Calculated properties

O$_6$SnSrTe (0001) (P312) by DFT-r2SCAN => E$_{surf}$ 0.9 J m-2
In$_4$MgNi (132) (Cmcm), spin polarisation off by r2SCAN+rVV10 (remark: perhaps lowered by a distortion) => E$_{surf}$ 0.8 J m-2
Al3BN4 (Cm), (11-1) surface by DFT-r2SCAN => E$_{surf}$ 1.9 J m-2
BeO$_4$Rh$_2$ (121) (Pnma) by r2SCAN+U => E$_{surf}$ 2.1 J m-2
Rh$_3$Te$_2$ (130) (Cmcm) by DFT-r2SCAN => E$_{surf}$ 0.7 J m-2
Ca$_2$Pd$_3$ (103) (Immm) by r2SCAN+rVV10 => E$_{surf}$ 1.2 J m-2
Mg$_3$Nb$_2$O$_8$ (211) (I4$_1$/a) by DFT-r2SCAN => E$_{surf}$ 1.2 J m-2
Y2Zr3Si4 (P41212), (103) surface by DFT-r2SCAN => E$_{surf}$ 1.8 J m-2